{"formula": "short-circuited TiB2(0001)/Hf0.5Zr0.5O2(001)/TiB2(0001) capacitor with a polar Pca2_1 film and Ti-terminated electrodes", "case": "8 cation planes thick, ordered alloy, AlB2-type TiB2 strained to fit the film, abrupt single-domain model, polarization counted from cubic fluorite, at the interface that the polarization points away from", "xc": "r2SCAN+rVV10", "remark": "not checked against measurements", "density of atomic contacts across the interface between film-side O and electrode-side Ti [per nm²]": 22.7, "d_min(O_film–Ti_electrode) [angstrom]": 2.05, "mean contact distance between the film's oxygen and the electrode's titanium atoms [angstrom]": 2.16, "density of atomic contacts across the interface between film-side Zr and electrode-side Ti [per nm²]": 13.9, "d_min(Zr_film–Ti_electrode) [angstrom]": 2.99, "mean contact distance between the film's zirconium and the electrode's titanium atoms [angstrom]": 3.48}
{"formula": "a shorted capacitor of wurtzite Zn0.67Mg0.33O (0001) between Ti-ended TiN(111) electrodes", "case": "8 cation planes thick, ordered alloy with zigzag chains of the rarer cation, rock-salt TiN strained to fit the film, single domain, at the interface that the polarization points away from", "xc": "r2SCAN+rVV10", "remark": "not checked against measurements; the electrode is strained by up to 6.1%; an interface reacted", "density of atomic contacts across the interface between film-side O and electrode-side Ti [per nm²]": 33.0, "d_min(O_film–Ti_electrode) [angstrom]": 2.14, "mean contact distance between the film's oxygen and the electrode's titanium atoms [angstrom]": 2.14, "density of atomic contacts across the interface between film-side Zn and electrode-side Ti [per nm²]": 14.7, "d_min(Zn_film–Ti_electrode) [angstrom]": 2.63, "mean contact distance between the film's zinc and the electrode's titanium atoms [angstrom]": 2.78}